First-principles data

Calculations on Sn2Se3S [Pm] with r²SCAN+rVV10 yield a layer thickness between outermost nuclei of 3.19 Å, a layer strain when freed of -0.2 %, a layer spacing in the crystal of 6.18 Å and a shortest contact between layers of 3.71 Å.

Calculations on Sr3CaI8 [R-3m] with r²SCAN+rVV10 yield a layer thickness between outermost nuclei of 3.68 Å, a layer strain when freed of -0.3 %, a layer spacing in the crystal of 6.97 Å and a shortest contact between layers of 4.27 Å.

With r²SCAN+rVV10, we obtain for Ba6Ag2Zn [Fmmm] a layer thickness between outermost nuclei of 3.85 Å, a layer spacing in the crystal of 7.57 Å and a shortest contact between layers of 4.74 Å.

With r²SCAN+U+rVV10, we obtain for NiRh2F11 [Iba2] a layer thickness between outermost nuclei of 5.19 Å, a layer spacing in the crystal of 5.39 Å and a shortest contact between layers of 2.69 Å.

With r²SCAN+rVV10, we obtain for CoPtSe4 [C2/m] a layer thickness between outermost nuclei of 2.77 Å, a layer spacing in the crystal of 5.03 Å and a shortest contact between layers of 3.20 Å.

Calculations on MnInBr2Cl [P21/m] with r²SCAN+U+rVV10 yield a layer thickness between outermost nuclei of 4.28 Å, a layer spacing in the crystal of 6.92 Å and a shortest contact between layers of 3.67 Å.

Calculations on C8H6FKO3 [P21/c] with r²SCAN+rVV10 yield a layer thickness between outermost nuclei of 17.17 Å, a layer spacing in the crystal of 17.61 Å and a shortest contact between layers of 2.53 Å.

Calculations on C18H12N2O4Zn [P-1] with r²SCAN+rVV10 yield a layer thickness between outermost nuclei of 11.23 Å, a layer spacing in the crystal of 7.00 Å and a shortest contact between layers of 2.05 Å.